[r2SCAN] CoSb2F12 (P-1), 2D form, 2-layer-thick film: net moment = 0.20 μB/atom